Computed values

| formula | space group | functional | remark | mixing energy relative to InAs and GaAs in the P42/mnm structure [meV/atom] |
|---|---|---|---|---|
| orthorhombic indium gallium arsenide (InGa3As4) | Amm2 | LDA | doubtful: it includes the strain energy of another functional's geometry | 16.80 |